Formula & System & Functional & Result \\
\hline
third transition state in the aqueous cleavage of the Sn-O bond of SnF3-OSi(OH)3 (a cluster model of a silicate of Sn) by HCl & 3 further explicit waters, etchant at 1 mol/L, its parts already together, a path on which the metal first binds the new group; at this point: Sn-O breaks & ωB97M-V/SMD//B3LYP-D4 & Wiberg bond index (WBI) for the Sn-O bond to the departing group 0.12; central Sn atomic charge (IAO) 1.94 e; IAO charge on the leaving O -0.88 e \\
first transition state in the aqueous cleavage of the Sn-O bond of SnF3-OSi(OH)3 (a cluster model of a silicate of Sn) by F⁻ & 3 further explicit waters, etchant at 1 mol/L, a path on which the metal first binds the new group; at this point: Sn-F forms and 2 H transfers & ωB97M-V/SMD//B3LYP-D4 & Wiberg bond index (WBI) for the Sn-O bond to the departing group 0.62; central Sn atomic charge (IAO) 2.09 e; IAO charge on the leaving O -1.03 e; WBI of the forming Sn–F bond 0.05 \\